Calculated properties

| Compound | Case | Theory | Remark | Energy of the transition state less that on the clean surface, both relative to the gas [eV] |
|---|---|---|---|---|
| CH$_{3}$CH$_{2}$I(ads) → C$_{2}$H$_{5}$(ads) + I(ads) on Ru(0001) with 1.3 nm⁻² of preadsorbed 1,5-cyclooctadiene | 1.59 nm² cell, cod: 1,5-cyclooctadiene | RPBE//rev-vdW-DF2 | the clean surface's cell may differ in width; further bonds break past the saddle | 0.28 |
| O–O bond breaking (O$_{2}$* → 2 O*) on Ir(111) at an acac precoverage of 3.1 per nm² | 1.61 nm² cell, acac: acetylacetonate | rev-vdW-DF2 | this method missed its lab check on clean surfaces' barriers; the layer has a lower arrangement that the search missed; counts from the reactant's rearranged layer; the search may have missed a lower arrangement of the layer; the clean surface's cell may differ in width | 0.04 |